When the reaction Co(acac)3* + O* → Co(CH3C(O)CHC(CH2)O)(acac)2* + OH* on Co(0001) (acac: acetylacetonate) is calculated with RPBE//rev-vdW-DF2 (remark: the barrier may be far too high, as the path may not begin at the reactant's lowest pose; only an estimate, as no saddle converged), the reaction barrier referenced to the separately adsorbed reactants is 1.05 eV. When the reaction Ru(dmbd)(CO)3(g) + 5/4 CH3OH(g) → Ru(s) + 5/4 dmbd(g) + 3/2 CO2(g) + 5/4 HCHO(g) (dmbd: 2,3-dimethylbutadiene) is calculated with ωB97M(2) with measured sublimation enthalpies (remark: the same calculation in ωB97M-V missed its lab check), the reaction enthalpy ΔH at T = 298 K is 0.96 eV. When IrF6 adsorbed on Al/Ir-terminated IrAl(110) precovered with 6.8 CH3 per nm² (1.02 nm² cell) is calculated with r2SCAN+rVV10//rev-vdW-DF2 (remark: the same calculation in rev-vdW-DF2 missed its lab check on clean surfaces; an adsorbed state may be short-lived; the surface itself rearranges; it may split as it lands), the ΔΔE_ads vs. clean surface (positive = weaker binding) is 0.25 eV. When subsurface interstitial P under the Mo(111) surface (1.9 P atoms/nm², most stable site 2.15 to 4.3 Å deep) is calculated with rev-vdW-DF2 (remark: this method missed its lab check on pure metals; run without spin, though it may be magnetic; metastable, as a structure with a displaced host atom lies over 1 eV lower), the energy of absorption per P atom from PH3 gas with release of 3/2 H2 gas (negative if exothermic) is 3.06 eV and the energy relative to the adsorbed state P* is 5.66 eV. We ran DD-PBE0 on HSE06 geometries on Mn incorporated on the Ti sublattice in rutile (titania) (charge +1, spin 2, about C1 symmetry, nucleus: Mn with 6 O at 1.86 to 1.96 Å, part of the defect and with the most spin) (remark: not checked against measurements; a lower, rearranged state exists) and found that its ⁵⁵Mn quadrupole coupling constant C_Q is 10.3 MHz. When RhCl(CO)2 adsorbed on Si-terminated MnP-type RhSi(011) (axes b < a < c) precovered with 3.8 N(CH3)2 per nm² (surface cell area 1.58 nm²) is calculated with rev-vdW-DF2 (remark: this method missed its lab check on clean surfaces; it may split as it lands), the ΔΔE_ads vs. clean surface (positive = weaker binding) is 0.19 eV. When the aqueous cleavage of the Si-As bond of SiH2(OH)-AsH2 (a cluster model of arsenic-doped silicon) by OH⁻ with N(CH3)4⁺ (3 extra explicit H2O, [preassociated etchant] = 1 M, associative mechanism) is calculated with r2SCAN-D4/SMD//B3LYP-D4 (remark: this method missed its lab check; in ωB97M-V/SMD it lies below a neighboring minimum, so is no barrier from that side), the Gibbs free energy of TS2 (Si–As bond cleavage) relative to the separated reactants at 25 °C is -5.9 kJ/mol. We ran r2SCAN+rVV10 on rescaled rev-vdW-DF2 geometries on one Hf solute atom at a substitutional site 2.0 Å under the FM Ni(111) surface (remark: the same calculation in rev-vdW-DF2 missed its lab check on pure metals) and found that its E_f(Hf_Ni) vs. solid Hf and FM bulk Ni is -1.02 eV and its energy of segregation from the corresponding site 4.0 Å deep to this site (negative if favorable) is -0.24 eV. When a W–vacancy defect pair (W(Hf)–Va(O)) in ordered Hf0.5Zr0.5O2 in No. 7 (polar orthorhombic phase, Hf and Zr in alternate (001) planes, charge +1, spin 1/2, on the O site with 2 Hf and 2 Zr at a mean 2.19 Å, about C1 symmetry, nucleus: Zr with 6 O at 2.06 to 2.23 Å, 3.41 Å from the atom with the most spin) is calculated with r2SCAN on HSE06 geometries (remark: not checked against measurements), the ⁹¹Zr nuclear quadrupole coupling constant (NQCC) is -50.3 MHz. When a Zn atom (neighbours O at 1.92, 1.93, 1.97 and 1.99 Å; nearest metal Ga at 3.14 Å; 2.4 Å from the defect) at interstitial H (charge +1; as a hydroxyl; nearest metals Zn at 2.4 Å, Ga at 2.4 Å, Zn at 2.6 Å, In at 2.7 Å and Ga at 3.3 Å) in amorphous In-Ga-Zn-O (In:Ga:Zn = 1:1:4) is calculated with LAK on r2SCAN geometries (remark: such values missed their lab check; a learned potential made the glass; includes a lasting rearrangement of the glass), the ⁶⁷Zn quadrupole coupling C_Q (eQV_zz/h) is -10.0 MHz and the quadrupole asymmetry parameter η is 0.25. When an O atom (bonded to 1 Ga and 2 Zn at 1.82 to 2.10 Å) in amorphous Ga-Zn oxide (Ga:Zn = 1:2) (defect-free, quenched sample 3) is calculated with r2SCAN (remark: such values missed their lab check; a learned potential made the glass), the electric quadrupole coupling constant C_Q of the O-17 nucleus is -4.83 MHz and the quadrupole asymmetry parameter η is 0.85. When W on Hf's site near the interface of monoclinic HfO2(001) on amorphous SiO2 (1.1 Å into the monoclinic HfO2 from interface 2, at a site bonded to 7 O, Fermi level at the VBM of monoclinic HfO2, against bcc W and hcp Hf) is calculated with r2SCAN (remark: one site in one model; includes a wider rearrangement of the stack; not checked against measurements), the E_f (q = -2) is 15.17 eV and the E_f (q = -3) is 20.17 eV. When an O atom (neighbours Ga at 1.82 Å (which has 3 O), Ga at 1.91 Å (4 O), Zn at 1.96 Å (4 O); 2.69 Å from the defect) at an O vacancy with one H 2.2 Å away (charge -1; as H on metal; the missing O was bonded to 3 Ga; the metals nearest to the vacant site are Ga at 1.6 Å, Ga at 1.6 Å, Ga at 2.5 Å, Ga at 3.2 Å and Ga at 3.3 Å) in amorphous In-Ga-Zn oxide (In:Ga:Zn = 1:3:2) is calculated with LAK on r2SCAN geometries (remark: such values missed their lab check; a learned potential made the glass; metals trap two of the electrons, and in HSE06 such forms are almost never as stable as charge +1), the electric quadrupole coupling constant C_Q of the O-17 nucleus is 3.60 MHz and the quadrupole asymmetry parameter η is 0.44. When Co incorporated on the Al sublattice in wurtzite aluminium nitride in No. 186 (orientation-averaged, defect charge +1, spin moment 5 μ_B, concentration 1·10²⁰ cm⁻³, neglecting scattering by free electrons and holes) is calculated with PBEsol (partly with r2SCAN force constants) + T-matrix and Boltzmann transport (remark: the same calculation in r2SCAN missed its lab check on dopants that give free carriers; the defect's scattering is probably a little low; leaves out scattering by the defect's spin or reorientation), the phonon thermal conductivity at 200 K is 262 W m-1 K-1, the phonon thermal conductivity at 400 K is 127 W m-1 K-1 and the phonon thermal conductivity at 600 K is 86.6 W m-1 K-1. When the band of the O-H stretch of OH bonded to two Zn (one mode per cell) at the reacting site before the step O-H* + O-ZnEt* → (O)2Zn* + C2H6 (earlier: ZnEt2 binds at O-H and loses Et as C2H6) on amorphous InGaZnO4 with 6.9 OH/nm² (cell area 1.2 nm²) is calculated with rev-vdW-DF2 (remark: one small patch, and a learned potential made the glass), the mean bond distance of the stretching bonds is 0.982 Å. When an O atom (bonded to 2 In and 1 Ga; 3.50 Å from the defect) at an O vacancy (charge 0; the missing O was bonded to 1 In, 1 Ga and 1 Zn; nearest metals In at 1.8 Å, Ga at 2.0 Å, Zn at 2.2 Å, In at 3.3 Å and In at 3.5 Å) in amorphous In-Ga-Zn oxide (In:Ga:Zn = 2:3:1) is calculated with HSE06 on r2SCAN geometries (remark: such values missed their lab check; a learned potential made the glass; includes a lasting rearrangement of the glass), the electric quadrupole coupling constant C_Q of the O-17 nucleus is 3.90 MHz. When an Y–Zn defect pair (Y(Al)–Zn(Al)) in corundum (aluminium oxide) (charge 0, spin 1/2, about C1 symmetry, nucleus: Y with 8 O at 2.07 to 3.04 Å, part of the defect, 4.19 Å from the atom with the most spin) is calculated with HSE06, the site spin magnetisation (Voronoi-cell integration) is 0.007 electrons, the atomic s spin population ρ_s (PAW sphere) is 0.001 electrons, the PAW-sphere p spin population of the atom is 0.011 electrons, the d-projected spin magnetization within the atom's PAW sphere is 0.008 electrons and the f-orbital spin population in the atom's PAW sphere is 0.002 electrons. We ran ωB97M-V//r2SCAN+rVV10 on the ligand transfer F* + SnCl4 → Cl* + SnFCl3, which hands Cl to a top Zr atom (originally bonded to 6 F) on β-ZrF4(-111) surface (1.80 nm² surface cell) (remark: not checked against measurements) and found that its pre-reaction adsorption energy, negative for a bound state is -0.58 eV, its ΔE (separated reactants → separated products) is 0.65 eV, its energy of reaction from the isolated reactants to the adsorbed products, without desorption is -0.27 eV and its E_des of the gaseous product is 0.92 eV. We ran harmonic transition-state theory on RPBE//rev-vdW-DF2 on the surface reaction AlH(CH3)2(ads) → Al(CH3)2(ads) + H(ads) on Al/Rh-terminated RhAl(110) with 15.8 Rh adatoms per nm² (surface cell area 1.01 nm²) and found that its reactive sticking coefficient at 300 °C (log10) is 0.0. When B on Ge's site next to interstitial F in zinc-blende SiGe in F-43m (an ordered alloy, charge -1, spin 1/2, about Cs symmetry) is calculated with HSE06 (remark: this charge is never the stable one; probably depends on the cell's size), the total net spin on boron atoms is 0.00 electrons, the total net spin on fluorine atoms is 0.04 electrons, the total net spin on germanium atoms is 0.59 electrons and the total net spin on silicon atoms is 0.37 electrons. We ran r2SCAN+rVV10//rev-vdW-DF2 on the reaction CH3CHCHC* → CH2CHCHC* + H* on Rh(100) (remark: the same calculation in rev-vdW-DF2 missed its lab check) and found that its forward barrier E_a,fwd, referenced to the adsorbed reactant is 0.54 eV. When Al(CH3CH(CH2)CH3)3 adsorbed on Al/Ni-terminated NiAl(110) precovered with 1.2 iPr-dad per nm² (1.64 nm² cell, iPr-dad: 1,4-diisopropyl-1,4-diazabutadiene) is calculated with optB88-vdW//rev-vdW-DF2 (remark: the same calculation in rev-vdW-DF2 missed its lab check on clean surfaces), the adsorption energy, with more negative values meaning stronger binding is -1.23 eV. When the reaction IrCp(CO)2* + O* → Ir(cyclo[CCHCHCHCH])(CO)2* + OH* on Ir(111) precovered with 7.4 O per nm² (surface cell area 1.61 nm²) is calculated with rev-vdW-DF2, the d_TS(C-H), breaking bond is 1.27 Å, the H···O distance in the TS geometry (bond making) is 1.27 Å, the imaginary frequency of the transition state (magnitude, rigid slab) is 854 cm-1, the q_ads(TS), net Bader charge is -0.36 e and the zero-point energy correction to the forward activation energy is -0.14 eV. When H diffusion along the coincidence interface of Mo(110) with N-terminated wurtzite AlN(000-1) (6:5 coincidence cell, rotation angle 19.5°, AlN strained by 1.4% and -0.6%) is calculated with PBEsol (remark: the same calculation in r2SCAN missed its lab check; an idealized interface), the [-111] diffusion activation energy, migration plus any defect formation is 0.70 eV, the [1-12] diffusion activation energy, migration plus any defect formation is 0.70 eV, the minimum activation energy over directions, referenced to bulk diffusion is 0.54 eV and the activation energy in the easiest direction minus the bulk value, plus the segregation energy is 0.00 eV. We ran PBEsol on the band of the Si-N stretch of NH2 bonded to Hf and Si (4 modes per cell) at the reacting site after the step N-HfCl3* + N2H4 → N-HfCl2(NHNH2)* + HCl (earlier: HfCl4 binds at N-H and loses Cl as HCl) on (0001) face of beta-Si3N4 carrying 6.0 NH2 sites and 6.0 NH sites per nm² (cell area 1.5 nm²) (remark: the product may have lower forms) and found that its mean bond distance of the stretching bonds is 1.765 Å. When the etch step (*O)2SiF2 + HCl(g) + H2O(g) → (*O)SiClF2 + *OH + H2O(g) (HCl breaking the Si-O back bond, with H2O as the proton's relay) on (0001)-oriented α-quartz (SiO2) with 9.7 × 10¹⁴ geminal surface hydroxyls per cm² (1.44 nm² surface cell) is calculated with HSE06-D3(BJ)//r2SCAN+rVV10 with a CCSD(T) cluster correction (remark: not checked against measurements; a proton is already shared or passed in the adsorbed state), the coadsorption energy E_coads of both reactant molecules (negative = bound) is -0.93 eV. We ran RPBE//r2SCAN+rVV10 on the reaction Zr* + 4 F* + 4 Zn(C2H5)2(g) → Zr vacancy + Zr(C2H5)4(g) + 4 ZnF(C2H5)(g) at a top Zr atom (originally bonded to 6 F) on β-ZrF4(-111) surface (1.80 nm² surface cell) (remark: r2SCAN+rVV10 missed its lab check on which materials etch) and found that its overall reaction energy, normalised to the number of atoms removed is 5.75 eV. When the aqueous cleavage of the Si-O bond of Si(OH)3-OC(O)CH3 (a cluster model of deposited SiO2) by HF with H3O⁺ (3 further explicit waters, etchant at 1 mol/L, its parts already together, associative path) is calculated with ωB97M-V/SMD//B3LYP-D4 (remark: this method missed its lab check; the change with temperature is unreliable), the Gibbs free energy barrier at 80 °C (largest rise from the reactants or any preceding minimum) is 58.9 kJ/mol and the common logarithm of the transition-state theory (TST) rate per bond per second with 1 molar pre-associated etchant at 80 °C is 4.2. When one impact of a neutral 50 eV Ar atom on aminated monoclinic HfO2(001), with 3.8 bridging NH2 and 3.8 bridging OH per nm², after adding 3.8 HF per nm² (normal incidence, impact parameter 0.12 Å to F (0.3 Å above the top) and 1.94 Å to Hf (0.8 Å below the top), slab at 0 K) is calculated with RPBE on r2SCAN geometries (remark: not checked against measurements; one trajectory, not a mean), the reaction energy for initial slab + free projectile → relaxed slab + outgoing species at rest is 2.83 eV. We ran optB86b-vdW on r2SCAN geometries on Re on Ni's site in Ni2Al3 in P-3m1 (remark: not checked against measurements) and found that its defect formation energy of dissolved Re, chemical potentials fixed by bulk Re and bulk Ni is 2.31 eV. When an O atom (bonded to 3 Ga at 1.81 to 2.16 Å) in am-Ga2O3 (defect-free, melt-quenched sample 7) is calculated with HSE06 on r2SCAN geometries (remark: such values missed their lab check; a learned potential made the glass), the electric quadrupole coupling constant C_Q of the O-17 nucleus is 5.85 MHz. When the gas-phase reaction B(CH3)3 + CH3OH → B(CH3)2(OCH3) + CH4 is calculated with ωB97M-V//ωB97X-D3(BJ) (remark: this method missed its lab check on activation energies), the ΔH‡ (298 K, singlet path, vs. separated reactants) is 77.3 kJ/mol.